Calculated properties

otherwise clean Si(001)-2×1, reaction BH* → B* + H* (decomposition of an adsorbed fragment; the group's H moves to a surface Si atom that is bonded to its site) bridging neighbouring atoms of two dimers in one row (Si and Si), 2.36 nm² cell by r2SCAN+rVV10 (remark: its electronic state is in doubt; the surface rearranged as it relaxed) -> ZPE contribution to the activation energy -0.12 eV
(0001)-oriented α-quartz (SiO₂) with surface fluorine at an areal density of 9.7 atoms/nm², etch step (*O)2SiF2 + CF2(g) → (*O)SiF2-CF2-*O (CF2 inserting into the Si-O back bond), 1.44 nm² cell by r2SCAN+rVV10 -> ZPE correction to Ea (adsorbed state → TS) 0.04 eV, ZPE(TS) − ZPE(separated reactants) 0.07 eV, ΔZPE for reactant adsorption 0.03 eV, zero-point term in the energy of reaction, referenced to the separated reactants 0.12 eV